Simulation summary

LiSrP in P63/mmc, (11-20) surface, 4.3 Å film by r2SCAN -> E_surf 0.77 J/m²
silver mercuric iodide in No. 121, (101) face, 17.0 Å thick by LDA -> CBM depth below vacuum 4.56 eV
2Ha-tantalum(IV) selenide, Ca substituting for Ta (CaTa), site fraction 1/8 by rVV10 -> D(E) averaged from about 0.4 eV below to about 0.4 eV above EF 0.616 states/eV per atom
ZnSbN in No. 8 by r²SCAN+D3(BJ) (remark: doubtful: the average over energy may be far from the value at the Fermi level itself, and can even change the other way) -> D(E) averaged from about 0.4 eV below to about 0.4 eV above EF 0.168 states/eV per atom